DFT results

formula	symmetry	case	theory	remark	result	experiment
CaO2 (calcium oxide)	Cmcm	-	HSE06	-	formation energy -1.94 eV per atom	CaO2 (I4/mmm): formation enthalpy = -659.4 kJ/mol, or -2.278 eV/atom (298 K)
Na3Hg2In3Te8 (sodium mercury indium telluride)	P-4	-	GW (G0W0 from HSE06)	-	calculated band gap E_g 1.55 eV	-
As1 Cs2 F6 Rb1	Fm-3m	-	PET-MAD-S 1.6 (machine-learned potential)	-	lowest optical-branch frequency at the BZ center (negative for an imaginary mode) -64.55 cm⁻¹	-
ZnN6 (zinc nitride)	P21/c	-	LDA	-	calculated band gap E_g 3.47 eV	-
intermetallic Y3Zr	Pmm2	-	PBEsol	-	cell volume per atom 28.5 Å^3/atom	-
Cs2Na2HgSb2 (cesium sodium mercury antimonide)	R-3m	-	r2SCAN+D3(BJ)	doubtful	direction-averaged optical dielectric constant 5.411; long-wavelength refractive index n_∞ averaged over polarisation directions 2.326	-
ZrO2	P42/nmc	at 10 GPa	r2SCAN	-	relative change in volume ΔV/V_0 -4.655 %	-
rock-salt HfC	Fm-3m	-	rMS-RPBEl	-	DOS within ~0.2 eV of E_F 0.134 states/eV per atom	-
CsK2Rb2F5 (cesium potassium rubidium fluoride)	C2/m	-1% uniaxial strain along [001]	PET-OMat-S (machine-learned potential)	-	E_strained − E_unstrained 0.230 meV per atom; axial stress under uniaxial loading (tensile positive) -0.302 GPa	-
intermetallic LaAgIn2	R3m	on the lattice of SrAgIn2	r2SCAN	-	resistivity–mean free path product in the basal plane 16.44 10⁻¹⁶ Ω m²; c-axis resistivity–mean free path product 28.37 10⁻¹⁶ Ω m²	-
Cd2SrWO6	C2/m	-	r2SCAN+D3(BJ)	-	lowest optical-branch frequency at the BZ center (negative for an imaginary mode) 33.46 cm⁻¹; direction-averaged optical dielectric constant 4.857; long-wavelength refractive index n_∞ averaged over polarisation directions 2.204	-
Sc2Cd2C (scandium cadmium carbide)	R-3m	-	PBEsol	without LO-TO splitting	maximum zone-center phonon frequency (no LO-TO splitting) 493 cm⁻¹	-
intermetallic La2Ir2Ni	Immm	+4.5% biaxial strain in the (001) plane, other dimensions held	HSE06	-	lowest optical-branch frequency at the BZ center (negative for an imaginary mode) 45.80 cm⁻¹	-
Bi1 S4 Sb3 Te2	Cm	-2% uniaxial strain along [010]	r2SCAN+D3(BJ)	-	E_strained − E_unstrained 2.558 meV per atom; axial stress under uniaxial loading (tensile positive) -1.522 GPa	-
S2 Se1 Te2 Zn5	Cm	-	PBEsol	-	Hill shear modulus 28.57 GPa; Young's modulus (Voigt–Reuss–Hill average) 74.31 GPa; ν_VRH 0.300; longitudinal acoustic velocity (polycrystalline average) 4.377 km/s; shear sound speed (polycrystalline) 2.338 km/s	-
RbSnSb (rubidium tin antimonide)	P3m1	-	r2SCAN	-	CBM effective mass 0.12 m_e	-